Calculations on Pb substituting for Ga in Zr4GaAl [P4/mcc] (1 in 4) with GGA-PBEsol yield a near-Fermi-level density of states (DOS, window half-width ≈ 0.4 eV) of 1.050 states/eV per atom.
With HSE06, we obtain for the (100) surface of MgRh2Zn2 [P4/mbm] (10.3 Å film) (remark: doubtful: it includes the strain energy of another functional's geometry) an E_surf of 1.58 J m-2.
Calculations on AgAl(001) [Fd-3m] (10.0 Å thick film) with MS-PBEl (remark: doubtful: it includes the strain energy of another functional's geometry) yield an E_surf of 1.11 J m-2.
Calculations on Co6Pd(11-20) [R-3m] (6.3 Å thick film) with GGA-PBEsol yield an E_surf of 2.51 J m-2.
With N12, we obtain for Ba2LuWO6(110) [Fm-3m] (5.9 Å thick film) a near-Fermi-level density of states (DOS, window half-width ≈ 0.2 eV) of 0.418 states/eV per atom.
With HISS, we obtain for a neutral Au vacancy (site 3 of 3) in Ba2Au4Ga3Sn [P-4m2] (30-atom cell) a near-Fermi-level density of states (DOS, window half-width ≈ 0.4 eV) of 0.412 states/eV per atom.
With r²SCAN+D3(BJ), we obtain for neutral antisite gold on the zinc sublattice in Mg2Sc2Au2AgZn [P-4m2] (pure-element reservoirs, 32-atom supercell) a ΔE_f of -0.85 eV.
With MACE-MPA-0 (machine-learned potential), we obtain for a neutral La-on-Sr antisite in SrLaTi2O6 [I-42m] (40-atom cell, from the pure elements) a ΔE_f of -0.30 eV.
Calculations on Hg2Zn4SeTe5 [P3m1] with r²SCAN yield a unit-cell parameter a of 4.369 angstrom and a unit-cell parameter c of 21.63 angstrom.
With GGA-PBEsol, we obtain for InAl2PAs2 [C2/m] a near-Fermi-level density of states (DOS, window half-width ≈ 0.4 eV) of 0.373 states/eV per atom.
With r²SCAN, we obtain for Hg5SeTe4(100) [I-4] (20.3 Å thick film) an electron affinity χ of 4.64 eV.
With r²SCAN, we obtain for Y5Te(110) [P4/mmm] (13.4 Å thick film) a WF of 2.93 eV.
With HSE06, we obtain for Sb2Si2O7 [C2/m] a cell volume per atom of 13.6 Å³/atom.
Calculations on Hf4CN3(11-20) [P-3m1] (7.9 Å thick film) with HSE06 yield a calculated E_g of 0.00 eV.
With r²SCAN+rVV10, we obtain for Sc2BiO [P4/nmm] a calculated E_g of 0.00 eV.
With GGA-PBEsol, we obtain for neutral antisite zinc on the silicon sublattice in copper zinc silicon selenide [I-42m] (supercell of 32 atoms) (remark: doubtful) a net spin magnetic moment per cell of 0.477 Bohr magnetons and a largest local magnetic moment (spin contribution) of 0.026 Bohr magnetons.
Calculations on Ti3Co5B2 [P4/mbm] with HSE06 yield a near-Fermi-level density of states (DOS, window half-width ≈ 0.4 eV) of 0.300 states/eV per atom.
Calculations on Sr2Ga3 [Cmcm] with GGA-PBEsol yield an enthalpy of formation of -0.48 eV/atom.
Calculations on a neutral nickel monovacancy in TaNi3 [Pm-3n] (supercell size: 32 atoms, chemical potential limit: Ni-rich) with GGA-PBEsol yield a ΔE_f of 1.49 eV.
Calculations on neutral antisite aluminum on the gallium sublattice in GaAl5As5Sb [P3m1] (pure-element reservoirs, 48-atom supercell) with LDA (remark: doubtful: it includes the strain energy of another functional's geometry) yield a ΔE_f of -0.30 eV.
Calculations on TaCo5 [Cmmm] with GGA-PBEsol yield a lowest optical-branch frequency at the BZ center (negative for an imaginary mode) of 134.7 1/cm.
With DD-RSH-CAM, we obtain for InGa2AlAs4 [Pmm2] a calculated width of the largest electronic gap close to E_F of 1.275 eV and a calculated ε(lowest unoccupied) − ε(highest occupied) of 1.275 eV.
Calculations on an arsenic dopant on a sulfur site in RbEuS2 [R-3m] (1 out of 14) with rMS-RPBEl (remark: doubtful: it includes the strain energy of another functional's geometry) yield a ΔE_sub of 2.29 eV.
Calculations on Ta2Rh(100) [I4/mcm] (12.5 Å thick film) with GGA-PBEsol yield a near-Fermi-level density of states (DOS, window half-width ≈ 0.2 eV) of 0.949 states/eV per atom.